Formula, Space group, Case, Method, ⟨dNN⟩ [Å], Average distance from the P site to its first coordination shell [Å]
Ga7BP8, No. 6, keeping the Ga7BAs8 lattice, r2SCAN, 2.324, 2.363